First-principles data

(2×1)-reconstructed Si(100) surface with each dimer atom capped by a single H, band of the Si-H stretch of SiH bonded to three Si (3 modes per cell) at the reacting site after the step Si-H* + SiCl4 → Si-SiCl3* + HCl, cell area 1.2 nm² by DFT (PBEsol) (remark: the product may have lower forms) => average length of the bonds undergoing the stretching vibration 1.503 angstrom
amorphous SiO2 with 4.1 OH/nm², band of the Si-O stretch of OH bonded to Si (mixed with the motion of the slab's own bonds; the lower in wavenumber of 2 such; one mode per cell) at the reacting site before the step O-H* + Si2Cl6 → O-Si(SiCl3)Cl2* + HCl (SiCl3 = trichlorosilyl), cell area 1.5 nm² by DFT (PBEsol) (remark: one small patch, and a learned potential made the glass) => average length of the bonds undergoing the stretching vibration 1.646 angstrom
Mo(110), with half a layer of O in threefold hollows (2×1), band of the antisymmetric Mo-O stretch of O bonded to three Mo (the higher in wavenumber of 2 such; 8 modes per cell), cell area 1.1 nm² by DFT (PBEsol) => average length of the bonds undergoing the stretching vibration 2.042 angstrom
hydroxylated α-Al2O3(0001), with 15.3 bridging OH per nm², band of the C-C stretch of CH bonded to two C (mixed with the antisymmetric deformation of CH3 bonded to C; the lower in wavenumber of 2 such; one mode per cell) at the reacting site after the step O-H* + Hf(MeCp)2Me(OMe) → O-Hf(MeCp)2(OMe)* + CH4, 1.4 nm² cell by r2SCAN+rVV10 (remark: the product may have lower forms) => average length of the bonds undergoing the stretching vibration 1.393 angstrom, bond-projected interatomic force constant in Cartesian coordinates 32.8 eV/Å², relative contribution of the named vibration to the band 36 %
hydroxylated monoclinic HfO2(001), with 7.6 bridging OH per nm², band of the O-H stretch of OH bonded to three Hf (one mode per cell) at the reacting site after the step O-H* + HfCl4 → O-HfCl3* + HCl, 1.1 nm² cell by DFT (PBEsol) (remark: the product may have lower forms) => average length of the bonds undergoing the stretching vibration 0.979 angstrom
hydroxylated m-ZrO2(-111) surface (coverages in nm⁻²: terminal OH 2.3, bridging OH 2.3, H2O 2.3), band of the Zr-O stretch of OH bonded to Zr (3 modes per cell), cell area 1.3 nm² by r2SCAN+rVV10 => average length of the bonds undergoing the stretching vibration 2.110 angstrom, bond-projected interatomic force constant in Cartesian coordinates 8.7 eV/Å²
clean Ru(0001), band of the C-C stretch of CH3 bonded to C (mixed with the rock of CH3 bonded to C; skeletal bend at S bonded to C and three Ru; one mode per cell) at the reacting site after the step EtSH → SEt* + H* (EtSH dissociates at a bond to H), cell area 1.0 nm² by r2SCAN+rVV10 (remark: the product may have lower forms) => average length of the bonds undergoing the stretching vibration 1.512 angstrom, bond-projected interatomic force constant in Cartesian coordinates 19.0 eV/Å², relative contribution of the named vibration to the band 43 %
otherwise H-covered 3C-SiC(001)-2×1, band of the C-H stretch of CH bonded to C and Si (2 modes per cell) at the reacting site after the step C2H2(g) → C2H2* (at the two atoms of one dimer (bare Si and bare Si)), 1.5 nm² cell by DFT (PBEsol) (remark: the product may have lower forms) => average length of the bonds undergoing the stretching vibration 1.102 angstrom
β-Si3N4(10-10) with NH2 and NH coverages of 4.5 and 4.5 nm⁻², band of the Si-N stretch of NH2 bonded to Si (mixed with the motion of the slab's own bonds; 3 modes per cell), cell area 1.3 nm² by DFT (PBEsol) => average length of the bonds undergoing the stretching vibration 1.738 angstrom
H-terminated Si0.5Ge0.5(100)-(2×1) (one H per dimer atom), band of the antisymmetric Mo-O stretch of O bonded to Mo (one mode per cell) at the reacting site after the step Si-H* + MoO2Cl2 → Si-MoO2Cl* + HCl, cell area 1.2 nm² by rev-vdW-DF2 (remark: one random arrangement of the alloy; the product may have lower forms) => average length of the bonds undergoing the stretching vibration 1.702 angstrom
otherwise H-covered Ge(110), band of the As-H stretch of AsH2 bonded to Ge (2 modes per cell) at the reacting site after the step AsH3(g) → AsH2* + H* (at two bonded surface atoms (bare Ge and bare Ge)), 1.4 nm² cell by DFT (PBEsol) (remark: the product may have lower forms) => average length of the bonds undergoing the stretching vibration 1.533 angstrom
hydroxylated bixbyite In2O3(111), with 3.4 bridging OH per nm², band of the antisymmetric Mo-O stretch of O bonded to In and Mo (2 modes per cell) at the reacting site after the step O-H* + MoO2Cl2 → O-MoO2Cl* + HCl, 1.8 nm² cell by DFT (PBEsol) (remark: the product may have lower forms) => average length of the bonds undergoing the stretching vibration 1.735 angstrom
GaN(0001), with OH on three in four of the top Ga atoms and H2O on the rest, band of the O-H stretch of hydrogen-bonded OH2 bonded to Ga (the 3rd highest in wavenumber of 5 such; one mode per cell), 1.0 nm² cell by rev-vdW-DF2 (remark: the slab has an unscreened polarization field) => average length of the bonds undergoing the stretching vibration 1.025 angstrom
fluorinated wurtzite ZnO(10-10), with 11.9 F per nm², band of the Zn-F stretch of F bonded to two Zn (mixed with the antisymmetric Zn-F stretch of F bonded to two Zn; antisymmetric Zn-F stretch of F bonded to three Zn; one mode per cell), cell area 1.3 nm² by r2SCAN+rVV10 => average length of the bonds undergoing the stretching vibration 1.939 angstrom, bond-projected interatomic force constant in Cartesian coordinates 7.4 eV/Å², relative contribution of the named vibration to the band 29 %